Simulation summary

Crystal	Space group	System	Theory	Result
NaMoReO6	P4/nmm, No. 129	-	GGA-PBE	atomic volume 12.6 Å³/atom
SrIrIn	Pnma, No. 62	ISPIN = 1	r²SCAN	formation energy -0.45 eV/atom